Calculated properties

## Mg<sub>5</sub>ZnO<sub>6</sub> (P-3m1), under biaxial strain of +2.25% in the (0001) plane
HSE06 hybrid DFT results
calculated bandgap: 5.15 eV

## orthorhombic barium disilicide
DD-r²SCANH results
calculated bandgap: 1.41 eV
lab value: band gap = 1.3 eV (orthorhombic BaSi2 type, 300 K, indirect)